* zinc-blende SiGe, silicon vacancy (V_Si), atomically ordered alloy, net magnetization 2 μB/cell (q = -2), 1 μB/cell (q = -3): DD-r²SCAN (remark: the spin is unsure; such values missed their lab check) emission linewidth at 0 K for hole capture by the -3 charge state 0.09 eV
* non-crystalline InGaZnO4, O atom (bonded to 2 In and 1 Ga; 3.80 Å from the defect) at an O vacancy holding two H (charge +2; as one H on metal and a hydroxyl; the missing O was bonded to 3 In and 1 Zn; nearest metals In at 1.8 Å, Zn at 2.0 Å, In at 2.4 Å, In at 2.6 Å and Ga at 3.5 Å): r2SCAN meta-GGA (remark: not checked against measurements; a learned potential made the glass; includes a lasting rearrangement of the glass; without the cell's charged background, about 0.2 eV higher per unit of positive charge; with the core hole its sign may differ) O 1s BE shift (initial state only) vs. mean O BE of the defect-free film -0.38 eV, initial-state O 1s core-level binding energy shift relative to the same atom in the defect-free structure -0.05 eV
* aqueous-phase hydrolysis of the Si-Ge linkage by water in the SiH2(GeH3)-GeH3 cluster representing SiGe, +3 explicit H2O, pure H2O, associative: DLPNO-CCSD(T)/CBS//B3LYP-D4 plus ωB97M-V/SMD solvation (remark: this method missed its lab check; in ωB97M-V/SMD it lies below a neighboring minimum, so is no barrier from that side) G(TS1) − ΣG(isolated reactants) at 25 °C (Si–O bond formation and 2 H transfers) 124.1 kJ mol⁻¹
* Y3Ni7B2 [P63/mmc], r2SCAN structure: r²SCAN with spin–orbit coupling + Boltzmann transport with a constant mean free path (remark: the same calculation in r2SCAN missed its lab check) n_H(295 K) from the magnitude of the mean Hall coefficient 1.21 ×10²² cm⁻³, Hall mobility at 295 K divided by the mean free path in nm 2.59 cm2/V·s
* cyclo[CH(SiI3)CHCHCHCH] adsorbed on Ru/Si-terminated CsCl-type RuSi(110): RPBE//rev-vdW-DF2 (remark: the same calculation in rev-vdW-DF2 missed its lab check) binding energy to the surface (negative if bound) 0.04 eV, ΔE_form (ref. HI(g), SiH4(g), CH4(g), H2(g)) 4.92 eV
* supported Co_6 cluster on bare TiN(111), Ti-terminated, most stable cluster geometry obtained, surface reaction not included: DFT (PBEsol) (remark: the same calculation in r2SCAN+rVV10 missed its lab check; the slab's magnetism may be an artefact) formation energy per metal atom (reference: bulk metal) 0.30 eV, E_b/n relative to isolated gas-phase atoms (positive = bound) 5.52 eV, dissociation energy into adsorbed 4-atom and 2-atom clusters 1.21 eV, dissociation energy into adsorbed 3-atom and 3-atom clusters 1.13 eV
* NEt3 adsorbed on bare monoclinic WO3(001), associative (non-dissociative) adsorption at 0.92 nm⁻²: r²SCAN+rVV10 in VASP ΔE_ads (negative means binding) -0.88 eV
* gaseous CoCp(NH3), name: ammine(cyclopentadienyl)cobalt: r²SCAN-D4//ωB97X-D3(BJ) (remark: not checked against measurements; a structure keeps a stray imaginary mode; the ion is at best metastable; a dipole-bound anion wouldn't show in this basis) adiabatic electron affinity (anion is a weakly bound complex of fragments) -0.39 eV
* clean Cu(111), reaction Hf(NMe2)4 → Hf(NMe2)3* + NMe2* (Hf(NMe2)4 = tetrakis(dimethylamido)hafnium) at a full inhibitor layer of benzotriazole (bound by benzotriazole → C6H4N3* + ½ H2; 4.7 per nm²), 1.48 nm² supercell, gas pressure 10 Pa: transition-state theory on optB88-vdW//r²SCAN+rVV10 (remark: not checked against measurements; a surface atom is drawn up, over an unknown barrier; from a constrained structure, not a true saddle; with estimated vibrations) Arrhenius E_a of the reaction from the adsorbed state at 250 °C 3.49 eV, lg(k/s⁻¹) for the reaction starting from the adsorbed state, 250 °C -23.7, log10 of the reaction probability per surface collision at 250 °C -35.4
* iridium [Fm-3m, No. 225], Au on Ir's site at the 1/2⟨110⟩ edge dislocation, slip vector 1/2⟨110⟩ on (111), line sense along ⟨112⟩, one defect per 9.4 Å of dislocation length: DFT (PBEsol) d_NN(Au) at the dislocation core 2.67 Å, Löwdin charge on Au at the dislocation core 0.47 e, distance of the lowest-energy site from the dislocation core centre 3.5 Å, excess Voronoi volume of the lowest-energy site, evaluated in the undecorated dislocation core 8.3 %
* silicon, substitutional tin atom paired with a substitutional platinum atom (Sn_Si–Pt_Si), net magnetization 0 μB (q = 0), 1 μB (q = -1): HSE06 hybrid DFT (remark: the spin is unsure; such barriers missed their lab check, and real ones can be far lower) Marcus-theory energy barrier to electron capture, initial charge 0 0.00 eV, Marcus barrier for valence-band hole capture by the -1 charge state 1.69 eV
* aqueous conversion of [Cu(HO2)(H2O)4]⁺ (square pyramidal, doublet, ligand bound by 1 O, protonated at O) to [Cu(HO2)(H2O)3]⁺ (square planar, doublet, ligand bound by 1 O, protonated at O), balanced by liquid water; ligand, in any protonation state: peroxide: LC-ωPBE-D3(BJ)/SMD//B3LYP-D4 with no outer waters (remark: not checked against measurements) standard free energy change ΔG° at 25 °C 2.9 kJ mol⁻¹
* NbCl3 adsorbate on NbSi2(10-12), Si-terminated: RPBE//rev-vdW-DF2 (remark: the same calculation in rev-vdW-DF2 missed its lab check on binding energies; the surface itself rearranges) free energy of adsorption with harmonic vibrational contributions at 200 °C and 10 Pa -1.38 eV, free energy of adsorption with harmonic vibrational contributions at 300 °C and 10 Pa -1.08 eV, free energy of adsorption with harmonic vibrational contributions at 400 °C and 10 Pa -0.78 eV
* gaseous Te(tBu)2, name: bis(tert-butyl)tellurium: ωB97X-D3(BJ) Hirshfeld charge on Te 0.04 e, Hirshfeld charge on each tert-butyl ligand -0.02 e
* bare TiN(100) versus amorphous SiO2 with 4.1 OH per nm², initial uptake of bis(tert-butylimido)bis(dimethylamido)molybdenum with no inhibitor, precursor pressure of 10 Pa: transition-state theory on rev-vdW-DF2//r²SCAN+rVV10 (no better than guessing on published processes) (remark: this method missed its lab check on sticking probabilities; first steps on ideal surfaces, not a film's selectivity; one patch of a glass that a learned potential made; the slab has a lower form; this approach missed its lab check on selectivity; uptake on SiO2 may be too high; uptake on TiN(100) may be too high) base-10 logarithm of the TiN(100)-to-SiO2 uptake rate ratio at 150 °C 0.0, base-10 logarithm of the TiN(100)-to-SiO2 uptake rate ratio at 250 °C 0.0, base-10 logarithm of the TiN(100)-to-SiO2 uptake rate ratio at 350 °C 0.0
* COH adsorbed on Si-terminated MnP-type RhSi(011) (axes b < a < c): rev-vdW-DF2 net QTAIM charge on the adsorbate -0.61 e, change in work function due to adsorption of one adsorbate per 1.58 nm² -0.17 eV, top harmonic vibrational frequency of the adsorbed species 3449 cm^-1
* alpha-beryllium oxide, magnesium interstitial (Mg_i): DD-RSH-CAM (remark: the carriers may be the host's own; a lower state may be missing; a further charge may be stable; this method missed its lab check) maximum stable charge state, q_max 2 e
* wz-ZnO, (0001) epitaxial film, in-plane biaxial strain +1%: r2SCAN meta-GGA (remark: not checked against measurements) c-axis longitudinal acoustic velocity with piezoelectric stiffening 6.28 km/s
* clean W(110), Si atom (in SiH; bonded to H, and to 4 W of the surface) of reacted SiH2I2 (split into SiH2 (on W) and 2 × I (on W)), surface coverage 0.88 nm⁻²: PBEsol ΔSCF on r²SCAN+rVV10 geometries (remark: its lab check passed, but had no case like this; other products may be lower) E_B(Si 2p3/2) (E_F = 0, calibrated to one experimental line) 99.57 eV
* GaSe (monolayer, freestanding) with an in-plane pair of adjacent V_Se defects: rev-vdW-DF2 (remark: not checked against measurements) E_bind for neutral defects (> 0 is attractive) 0.18 eV
* clean Ru(0001), MoO2Cl2 adsorbed, 1.01 nm² periodic slab model: transition-state theory on rev-vdW-DF2//r²SCAN+rVV10 (remark: this method missed its lab check on desorption; the adsorbed molecule has a nearly broken bond) molecular desorption activation energy from the local Arrhenius slope at 250 °C 2.97 eV, decadic logarithm of the molecular desorption rate constant in s⁻¹ at 150 °C -17.6, decadic logarithm of the molecular desorption rate constant in s⁻¹ at 250 °C -10.8, decadic logarithm of the molecular desorption rate constant in s⁻¹ at 350 °C -6.2, decadic logarithm of the molecular desorption rate constant in s⁻¹ at 450 °C -3.0
* InPd3 [Pm-3m, No. 221]: r2SCAN meta-GGA (remark: not checked against measurements) fraction of the Fermi surface area on open sheets 84 %, closed hole pockets, proportion of FS area 12 %, closed electron pocket share of the Fermi surface area 3 %
* Zn2SnO4 [P4122], Sr on Sn's site: HSE06 hybrid DFT (remark: a charge may not be stable) emission FWHM at room temperature for electron capture in charge state -1 0.63 eV
* surface reaction CHC(a) → C2(a) + H(a) on the Si termination of hexagonal MoSi2(10-11): harmonic transition-state theory on RPBE//rev-vdW-DF2 (remark: the barrier may be too low, as DFT didn't follow the whole path) log10(k_f/s⁻¹) at 200 °C -4.2, log10(k_f/s⁻¹) at 300 °C -1.0, log10(k_f/s⁻¹) at 400 °C 1.2, 300 °C reverse rate constant per site at unit coverages, log10(k/s⁻¹) 7.2
* fluorine-passivated α-Al2O3(0001) with 15.3 fluorine atoms per nm², ligand transfer F* + SiCl4 → Cl* + SiFCl3, which hands Cl to a top Al atom (originally bonded to 3 O and 3 F; already with 1 Cl in place of as many F), in-plane supercell area: 1.37 nm2: rev-vdW-DF2//r²SCAN+rVV10 (remark: not checked against measurements; a surface atom is also pulled from its site; the product has a lower form) E_rxn, isolated reactants to isolated products 1.64 eV, desorption energy (E_des) of the gas-phase product 0.34 eV
* gaseous PH3, 10 Pa mixed with 100 Pa of N2: unimolecular rate theory on ωB97M-V//PBE0-D3(BJ) (remark: this method missed its lab check on main-group rates) upper bound on the total one-step unimolecular decomposition rate constant, as log10(k/s⁻¹), at 100 °C -37.0, upper bound on the total one-step unimolecular decomposition rate constant, as log10(k/s⁻¹), at 200 °C -26.9, upper bound on the total one-step unimolecular decomposition rate constant, as log10(k/s⁻¹), at 300 °C -20.3, upper bound on the total one-step unimolecular decomposition rate constant, as log10(k/s⁻¹), at 400 °C -15.7
* one F atom replacing one O atom in amorphous In-Ga-Zn oxide (In:Ga:Zn atomic ratio 3:1:1), O site with d(O–Ga) = 1.83 Å and d(O–In) = 2.07, 2.20 Å in the defect-free cell, ε_F at CBM, μ = ½E(F2) and ½E(O2): r2SCAN meta-GGA (remark: a learned potential made the glass; not checked against measurements; one site in one model; includes a lasting rearrangement of the glass) E^f (q = -1) 1.70 eV
* K–Xe pair (neutral atoms, isolated), pair energy minus the sum of the isolated-atom energies, lowest state found: scalar-relativistic MP2 (remark: not checked against measurements) two-body interaction energy at 1.5 Å separation 38.59 eV, two-body interaction energy at 1.6 Å separation 28.86 eV, two-body interaction energy at 1.8 Å separation 16.12 eV, two-body interaction energy at 2 Å separation 8.886 eV, two-body interaction energy at 2.2 Å separation 4.814 eV, two-body interaction energy at 2.4 Å separation 2.570 eV
* aqueous-phase reaction between CH3C(O)OOH and GeH2(OH)(GeH3) forming CH3COOH and GeH2(OH)(OGeH3), solutes in molecular (undissociated) form, 1 M in pure water, implicit solvation only: r²SCAN-D4/SMD//B3LYP-D4 (remark: checked against only a few measurements) Gibbs free energy change for the reaction at 25 °C -358.2 kJ mol⁻¹
* Na_i in Si-rich a-SiN:H with 13 at.% H, charge state 0, ground-state site in each structural model, averaged over models: r2SCAN meta-GGA (remark: not checked against measurements; the glass is a bond-switching model; charge or spin leaves the guest in some cells) insertion energy relative to bulk Na -0.23 eV, E_sol vs. isolated Na atom -1.30 eV
* amorphous phase of In-Ga-Zn-O with 1:3:2 cation stoichiometry, Ga atom (bonded to 4 O; 3.50 Å from the defect) at an O vacancy (charge +2; the missing O was bonded to 1 In and 2 Ga; nearest metals Ga at 2.2 Å, In at 2.6 Å, Ga at 3.0 Å, Zn at 3.4 Å and In at 3.5 Å): r2SCAN meta-GGA (remark: not checked against measurements; a learned potential made the glass; includes a lasting rearrangement of the glass; without the cell's charged background, about 0.2 eV higher per unit of positive charge; with the core hole its sign may differ) Ga 1s BE shift (initial state only) vs. mean Ga BE of the defect-free film -0.09 eV, initial-state Ga 1s core-level binding energy shift relative to the same atom in the defect-free structure -0.15 eV
* disilicon dinitride oxide [Cmc21, No. 36], carbon substituting for nitrogen (C_N), charge 0, spin 1/2, about C1 symmetry, nucleus: O with 2 Si at 1.62 Å, 2.76 Å from the atom with the most spin: r²SCAN on HSE06 geometries (remark: in a test radical the isotropic part was over 25% off the all-electron value) ¹⁷O Fermi contact term -20.5 MHz, b(¹⁷O) in A∥ = a + 2b -3.61 MHz